[r2SCAN-D4/SMD//B3LYP-D4] the aqueous cleavage of the Si-O bond of Si(OSiH3)F2-OSiH3 (a cluster model of SiO2) by H3PO4, 2 further explicit waters, etchant at 1 mol/L, associative path (remark: this method missed its lab check; the change with temperature is unreliable): log₁₀(k_TST/s⁻¹) per bond (80 °C, [etchant] = 1 M) = 2.3, log₁₀(k_TST/s⁻¹) per bond (160 °C, [etchant] = 1 M) = 2.5
[r2SCAN+rVV10//rev-vdW-DF2] CH3CHOH* → CH3CHO* + H* on Pt(111) (remark: the same calculation in rev-vdW-DF2 missed its lab check): activation barrier relative to the adsorbed reactant = 0.80 eV
[rev-vdW-DF2] hydroxylated (101) face of α-cristobalite SiO2 with 4.9 OH nm⁻² present as single silanols, band of the antisymmetric Si-O stretch of OH bonded to Si (one mode per cell) at the reacting site after the step Si-O-H* + HfCl4 → Si-O-HfCl3* + HCl (earlier: SiCl4 binds at O-H and loses Cl as HCl, then H2O replaces the grafted group's Cl with OH, releasing HCl (three times)), A_cell = 1.6 nm² (remark: the product may have lower forms): bond length averaged over the stretching bonds = 1.633 Å
[r2SCAN+rVV10] Pca2_1 HfO2:Ca with 3.12% Ca on the cation sublattice and 1.56% compensating plus 3.12% uncompensated V_O on the O sublattice, σ = 0, Hf31CaO61 SQS (one configuration), monodomain, direction 1 = longest axis, direction 3 = +P defined from the fluorite structure: e33^clamped-ion = 0.56 C/m², internal-strain contribution to the piezoelectric constant e33 = -2.05 C/m², clamped-ion elastic modulus C33 = 432 GPa
[HSE06 on r2SCAN geometries] amorphous In-Ga-Zn-O (In:Ga:Zn = 1:4:1), Ga atom (bonded to 5 O; 2.61 Å from the defect) at interstitial H (charge -1; as H on metal; nearest metals Ga at 1.5 Å, Ga at 2.6 Å, Ga at 2.6 Å, In at 2.9 Å and Zn at 3.2 Å) (remark: such values missed their lab check; a learned potential made the glass; usually not the lowest form at this charge; includes a lasting rearrangement of the glass): ⁷¹Ga quadrupole coupling C_Q (eQV_zz/h) = 20.8 MHz
[binary-encounter-Bethe (BEB) theory on G0W0 levels//ωB97X-D3(BJ)] gaseous XeF3, name: xenon trifluoride (remark: this method missed its lab check): total electron-impact ionization cross section at the peak = 8.11 Å²
[r2SCAN+rVV10] tetragonal ZrO2 (P42/nmc) whose cation sites are 12.5% Y and 6.25% Si and whose O sites are 3.12% vacant for charge compensation, cell and ions relaxed to zero stress, single Zr26Y4Si2O62 SQS cell (remark: not checked against measurements; the tetragonal cell is distorted, and is tetragonal only on average): direction-averaged optical permittivity = 4.79
[r2SCAN on HSE06 geometries] HfSiO4 in I41/amd, tetragonal, Ni dopant on a Hf site, charge -1, spin 3/2, about Cs symmetry, nucleus: O with 1 Si at 1.63 Å, 1 Ni at 2.10 Å and 1 Hf at 2.21 Å, 2.1 Å from the atom with the most spin, mean of 2 alike (remark: in a test radical the isotropic part was over 25% off the all-electron value): ¹⁷O Fermi contact term = -29.9 MHz, anisotropic ¹⁷O hyperfine coupling constant b (A∥ = a + 2b) = -5.94 MHz
[r2SCAN+rVV10] clean (001)-oriented C54 TiSi2 surface, C atom (in C9H17N2Zr; bonded to H, 2 C and Zr; one of 5 alike) of reacted ZrCp(NMe2)3 (split into C9H17N2Zr (on Si and Ti) and C2H6N (on Ti)), coverage = 0.64/nm2 (remark: the thin slab distorts; the surface is metastable, as it has a lower form; other products may be lower): bond distance R(C–H) = 1.08 Å, length of the shortest carbon–carbon bond = 1.41 Å, maximum C–C bond length = 1.42 Å, bond distance R(C–Zr) = 2.51 Å, height relative to the topmost heavy atom of the surface before adsorption = 4.5 Å
[HSE06 hybrid DFT] monoclinic ZrO2, complex of a C dopant on an O site and a Cl dopant on an O site, charge -2, spin 1/2, on the O site with 4 Zr at a mean 2.21 Å and the O site with 3 Zr at a mean 2.09 Å, about C1 symmetry, nucleus: Zr with 7 O at 2.06 to 2.29 Å, 5.55 Å from the atom with the most spin (remark: hardly checked against measurements for such a metal; much of the isotropic part may be the PAW potential's error; the isotropic part is numerically unsure by about 3 MHz; the orbital term is left out, and may be large; the isotropic part lacks core polarization): ⁹¹Zr Fermi contact term A_iso = -5.29 MHz
[binary-encounter-Bethe (BEB) theory on G0W0 levels//ωB97X-D3(BJ)] gaseous GaMe2(NMe3), name: dimethyl(trimethylamine)gallium (remark: not checked against measurements): total ionization cross section at an incident electron energy of 50 eV = 20.9 Å², total ionization cross section at an incident electron energy of 70 eV = 21.8 Å², total ionization cross section at an incident electron energy of 100 eV = 21.1 Å², total ionization cross section at an incident electron energy of 200 eV = 16.8 Å², total ionization cross section at an incident electron energy of 500 eV = 10.1 Å², total ionization cross section at an incident electron energy of 1000 eV = 6.21 Å²
[HSE06-D3(BJ)//r2SCAN+rVV10 with a ωB97M-V cluster correction] (2×1)-reconstructed Ge(100) surface with each dimer atom capped by a single F, etch step (*Ge)2GeF2 + HCl(g) → (*Ge)GeClF2 + *GeH (HCl breaking the Ge-Ge back bond; once the site has reacted with 1 F2), 1.28 nm² slab model (remark: r2SCAN+rVV10 missed its lab check on barriers): activation energy Ea with respect to the adsorbed reactant state = 2.01 eV, transition-state energy relative to the separated reactants = 1.71 eV, reverse activation energy = 1.82 eV, overall energy barrier (largest rise from any state to a later one) = 2.01 eV